DFT results

With LAK, we obtain for La_Ta in an amorphous-SiO2 stack between TaN(001) electrodes carrying 4.0×10¹⁴ additional O per cm² (interface 1, first electrode layer from the oxide, 5 nitrogen and 1 oxygen neighbours, N = 8.0×10¹³ cm⁻²) (remark: one site in one model; includes another atom's leaving its site; not checked against measurements) a formation energy at the electrode's Fermi level (against double hcp La and bcc Ta) of -2.43 eV.

With LAK, we obtain for interstitial O in a heterostructure of amorphous Al2O3 between TiN(001) electrodes (located in the electrode at a distance of 2.1 Å from interface #1, areal concentration 8.6×10¹³ cm⁻²) (remark: one site in one model; the defect moves or rebonds away from this site; includes a wider rearrangement of the stack; not checked against measurements) a formation energy at the Fermi energy of the electrode, using the O2 molecule as the chemical potential reference of -0.42 eV.